Calculated properties

* amorphous HfO2 with 6.7 OH per nm², (cyclopentadienyl)indium adsorbed on a full inhibitor layer of (dimethylamino)trimethylsilane (bound by SiMe3(NMe2) + H* → SiC3H9* + C2H7N; 2.5 per nm²), 1.19 nm² cell: transition-state theory on rev-vdW-DF2//r2SCAN+rVV10 (remark: not checked against measurements; one patch of a glass that a learned potential made; with estimated vibrations) Arrhenius E_des for intact molecular desorption at 250 °C 0.42 eV, log10 k_des (k_des in s⁻¹) for desorption of the intact molecule at 150 °C 11.0, log10 k_des (k_des in s⁻¹) for desorption of the intact molecule at 250 °C 12.0, log10 k_des (k_des in s⁻¹) for desorption of the intact molecule at 350 °C 12.7